Calculated properties

fcc Ac (100) grown on cubic PbTiO3 (100) was studied in r²SCAN+rVV10, where its shortest distance across equals 2.58 Å and its interface dipole equals -0.86 eV.
P4/nmm CaHI(001) on Fd-3m C(100) was studied in r²SCAN+rVV10, where its shortest distance across equals 3.30 Å.